DFT results

Sc5Ir19P12 in P-62m | r2SCAN | net magnetization 0.0 μB/atom
YSb3Te6 in P21/m | r2SCAN | net magnetization 0.0 μB/atom
colquiriite-type LiCaFeF6 | r²SCANh (remark: the magnetic order is undecided) | net magnetization 0.0 μB/atom
CaPb2Bi2 in Cmcm | r2SCAN | net magnetization 0.0 μB/atom
AgBi5Nb4O18 in Cm | r²SCAN+rVV10 | net magnetization 0.0 μB/atom
InGa3O6 in Cm | r²SCAN+rVV10 | net magnetization 0.0 μB/atom
Co3Pt5 in Cmmm | r2SCAN | net magnetization 1.0 μB/atom
RbNaO in P4/nmm | r2SCAN | net magnetization 0.0 μB/atom